Computed values

Formula, Space group, Method, Result
Ruddlesden-Popper Ba2SnO4, I4/mmm, r²SCAN, lattice thermal conductivity in its best direction at 300 K by the Boltzmann equation in r2SCAN 6.70 W/(m K)
GaAlSnTe, Cc, r2SCAN+rVV10, bulk modulus 47 GPa
AlSiP, R3m, Boltzmann equation in r2SCAN, "share of the lattice thermal conductivity that is tunnelling between modes at 300 K by the Boltzmann equation in r2SCAN 0.12 %; ratio of the best direction's lattice thermal conductivity to the worst's at 300 K by the Boltzmann equation in r2SCAN 1.31; lattice thermal conductivity in its worst direction at 300 K by the Boltzmann equation in r2SCAN 68.81 W/(m K); mean width of the phonons, as a share of their frequency, at 300 K by the Boltzmann equation in r2SCAN 0.30 %; mean lattice thermal conductivity at 300 K by the Boltzmann equation in r2SCAN 83.01 W/(m K); mean lattice thermal conductivity in r2SCAN at 300 K in grains of 20 nm 11.98 W/(m K)"
GaAl7N8, Cm, r²SCAN, lattice thermal conductivity in its best direction at 300 K by the Boltzmann equation in r2SCAN 147.19 W/(m K)
CaFeGe2O6, C2/c, r2SCAN+U, formation energy -2.21 eV/atom
TcCuAl2, Fm-3m, anisotropic Eliashberg theory in r2SCAN, superconducting temperature by anisotropic Eliashberg theory in r2SCAN 0.2 K
Sc2O2S, P63/mmc, HSE06, theoretical least direct gap 3.77 eV
NaAlSe2(110) surface, I4/mcm, r²SCAN, surface energy 0.17 J/m2